Calculated properties

A-type La2O3, Sc_{La}, -1 charge state, S = 1/2, symmetry close to Cs | DD-PBE0 on HSE06 geometries (remark: the cell is far too small for this state) | combined contribution of all lanthanum atoms to the net spin magnetisation: 0.51 electrons | combined contribution of all oxygen atoms to the net spin magnetisation: 0.47 electrons | combined contribution of all scandium atoms to the net spin magnetisation: 0.01 electrons